Q: What does r²SCAN+D3(BJ)-ATM give for the ordered Cd$_{0.5}$Zn$_{0.5}$O(010) surface in Pna2$_1$, No. 33 (thickness t = 13.7 Å)?
A: The surface energy is 1.16 J/m2.